We ran HSEsol on Ga2TeSe4 in I4/m and found that its calculated least direct gap is 2.48 eV, its calculated band gap with spin-orbit coupling is 2.20 eV, its density is 5.43 g/cm³ and its energy above competing phases is -8 meV/atom.